Simulation summary

Task: estimate the r2SCAN result for V_N-Ti_Si in β-Si3N4 (on N bonded to 3 Si at 1.74 Å on average, magnetization 0 μB per cell at charge -1 and 1 μB per cell at charge -2, not the lowest-energy form at charge -1).
Answer: mass-weighted displacement ΔQ between charge states -1 and -2 0.96 amu^½ Å and peak atomic displacement for the -1/-2 charge-state pair 0.09 Å

Q: What does DD-r2SCAN give for O_C in C (No. 227) (net spin moment: 1 μB for charge +1, 0 μB for charge 0) (remark: the spin is unsure; may be a broken-symmetry spin state)?
A: The mass-weighted displacement ΔQ between charge states +1 and 0 is 1.58 amu^½ Å and the peak atomic displacement for the +1/0 charge-state pair is 0.29 Å.